ordered MgTe₀.₅S₀.₅ (Cm) was studied in HSE06, where its density equals 3.128 g/cm3, its mean nearest-neighbor separation equals 2.546 angstrom, its lattice constant a equals 15.72 angstrom, its length of lattice vector b equals 4.308 angstrom, its c equals 7.408 angstrom and its conventional unit-cell parameter β equals 118.2 °.
Within SevenNet-0 (machine-learned potential), Ta₄C₂SbAs (P6̄m2) is found to have a formation enthalpy of -0.53 eV atom⁻¹.
the (100) Cs₂AgCuBr₆ surface (I4/mmm) (14.8 Å thick) was studied in SOGGA, where its ionization energy equals 6.02 eV.
Within r2SCAN, a neutral Nb-on-Ni antisite in Nb₃Ni (Pm3̄n) (supercell size: 32 atoms) is found to have an average outward breathing displacement of the defect's nearest neighbours of 0.049 angstrom and a largest atomic shift in the host crystal of 0.050 angstrom.
Within PET-OMat-S (machine-learned potential), Cs₂SCl₄Br₂ (I4/mmm) is found to have a B_0 of 11 GPa.
Within PBEsol, the (0001) MgGa₂ surface (P6₃/mmc) (6.8 Å thick) is found to have a computed E_g of 0.00 eV.
Within MACE-MPA-0 (machine-learned potential), MgCu₂SiTe₃S (Pc) is found to have a formation enthalpy of -0.38 eV atom⁻¹.
the (010) Ba₆IrO₂ surface (C2/m) (8.7 Å thick) was studied in PBEsol, where its surface energy per unit area equals 0.38 J/m².